CHGNet 0.3.0 (machine-learned potential) gives W2AuPd3 (Pmm2) (+1.6% uniaxial strain along [001]) a lowest zone-centre optic mode frequency (negative when imaginary) of 39.53 1/cm.
MACE-MPA-0 (machine-learned potential) gives BiIn<sub>2</sub>AgS<sub>2</sub> (I-4m2, #119) a lowest zone-centre optic mode frequency (negative when imaginary) of 34.51 1/cm.
GFN1-xTB (tight binding) gives Si2CN4 (Aea2) (-1.2% uniaxial strain along [100]) a lowest zone-centre optic mode frequency (negative when imaginary) of 118.8 1/cm.
PET-MAD-S 1.6+D3(BJ) (machine-learned potential) gives Al<sub>2</sub>ZnSe<sub>4</sub> (I-42m, #121) (-1% biaxial strain in the (110) plane) a lowest zone-centre optic mode frequency (negative when imaginary) of 91.33 1/cm.
PBEsol predicts that chalcopyrite CuBS<sub>2</sub> (+0.5% uniaxial strain along [110]) has a lowest zone-centre optic mode frequency (negative when imaginary) of 102.0 1/cm, an average electronic part of the relative permittivity of 8.655 and a direction-averaged n(0) of 2.942.
r2SCAN predicts that Bi2SiO5 (Cmc21) (-2% uniaxial strain along [100]) has a lowest zone-centre optic mode frequency (negative when imaginary) of 58.15 1/cm, an average electronic part of the relative permittivity of 4.589 and a direction-averaged n(0) of 2.142.
PBEsol predicts that Y3AlN (Pm-3m) has a lowest zone-centre optic mode frequency (negative when imaginary) of 140.9 1/cm, an electron-phonon coupling constant λ of 0.206 and an electron mean free path at room temperature of 10.13 nm.
r2SCAN predicts that ScCuO<sub>2</sub> (Pna2<sub>1</sub>, #33) (on the lattice of CuGaO2) has a lowest zone-centre optic mode frequency (negative when imaginary) of 46.36 1/cm.
LDA gives ScCsTe<sub>2</sub> (P6<sub>3</sub>/mmc, #194) a lowest zone-centre optic mode frequency (negative when imaginary) of 34.16 1/cm.
PET-OMat-S (machine-learned potential) predicts that Sr2CaGaN3 (P4/mmm) (+3.6% shear strain between [110] and [001]) has a lowest zone-centre optic mode frequency (negative when imaginary) of 22.64 1/cm.
MACE-MPA-0 (machine-learned potential) gives Pb3SiO6 (R-3) a lowest zone-centre optic mode frequency (negative when imaginary) of 68.44 1/cm.
PBEsol gives HfZr2Cu (P4/mmm) a lowest zone-centre optic mode frequency (negative when imaginary) of 94.27 1/cm.
HSE06+D3 predicts that NOClF4 (I4cm) (at 3 GPa) has a lowest zone-centre optic mode frequency (negative when imaginary) of 63.28 1/cm.
PBEsol gives Mn<sub>4</sub>BeSe<sub>2</sub>Te<sub>3</sub> (Cm, #8) (remark: not the ground state) a lowest zone-centre optic mode frequency (negative when imaginary) of 33.62 1/cm.
HSE12+SOC predicts that Ir<sub>3</sub>V (Pm-3m, #221) (at 6 GPa) has a lowest zone-centre optic mode frequency (negative when imaginary) of 129.7 1/cm.
PBEsol gives VMn2 (C2/m) (on the lattice of VMo2) (remark: doubtful) a lowest zone-centre optic mode frequency (negative when imaginary) of 100.8 1/cm.
PBEsol gives wurtzite CdS (-1% uniaxial strain along [0001]) a lowest zone-centre optic mode frequency (negative when imaginary) of 41.33 1/cm.
HSE06 gives Li3Tl (Fm-3m) (-0.5% biaxial strain in the (111) plane) a lowest zone-centre optic mode frequency (negative when imaginary) of 184.4 1/cm.
LDA predicts that 2H-CrS2 (P63/mmc) (+1.8% shear strain between [11-20] and [0001]) has a lowest zone-centre optic mode frequency (negative when imaginary) of 23.10 1/cm.
HSE06 predicts that PbGaV<sub>4</sub> (P4/mmm, #123) has a lowest zone-centre optic mode frequency (negative when imaginary) of 99.12 1/cm.
GFN1-xTB (tight binding) gives Al<sub>2</sub>Ga<sub>2</sub>P<sub>3</sub>Sb (R3m, #160) a lowest zone-centre optic mode frequency (negative when imaginary) of 27.80 1/cm.
PBEsol predicts that Hg<sub>4</sub>Cd<sub>3</sub>ZnMg<sub>4</sub> (P-43m, #215) (on the lattice of Mg4ZnCd3In4) has a lowest zone-centre optic mode frequency (negative when imaginary) of 22.37 1/cm.
PBEsol predicts that SrCdO2 (Pnma) has a lowest zone-centre optic mode frequency (negative when imaginary) of 60.07 1/cm.
PBEsol predicts that Ni<sub>4</sub>CaO<sub>8</sub> (R-3m, #166) (+1% biaxial strain in the (0001) plane) has a lowest zone-centre optic mode frequency (negative when imaginary) of 138.9 1/cm.
HSE06 gives Sc<sub>3</sub>Sb<sub>2</sub>Se (Immm, #71) (-3.6% uniaxial strain along [100], other dimensions held) a lowest zone-centre optic mode frequency (negative when imaginary) of 62.13 1/cm.
PBEsol gives SnCdCu<sub>2</sub>STe<sub>3</sub> (Cm, #8) (at 0.5 GPa) a lowest zone-centre optic mode frequency (negative when imaginary) of 43.70 1/cm.
HSE06 gives Zr<sub>3</sub>Ag (I4/mmm, #139) a lowest zone-centre optic mode frequency (negative when imaginary) of 67.05 1/cm.
PBEsol gives RhPtFeGe (F-43m, #216) a lowest zone-centre optic mode frequency (negative when imaginary) of -28.58 1/cm.
HSE06 predicts that AlIn<sub>2</sub>NSb<sub>2</sub> (P3m1, #156) has a lowest zone-centre optic mode frequency (negative when imaginary) of 31.07 1/cm.
PET-OMAD-S (machine-learned potential) predicts that chalcopyrite ZnGeSb<sub>2</sub> (I-42d, #122) (-3% biaxial strain in the (001) plane) has a lowest zone-centre optic mode frequency (negative when imaginary) of 48.04 1/cm.
r2SCAN predicts that Nb<sub>2</sub>NiO<sub>6</sub> (C2/m, #12) has a lowest zone-centre optic mode frequency (negative when imaginary) of -108.0 1/cm.
vdW-DF3-opt1 gives TlSe-type GaInTe<sub>2</sub> (I4/mcm, #140) (remark: doubtful) a lowest zone-centre optic mode frequency (negative when imaginary) of -30.46 1/cm.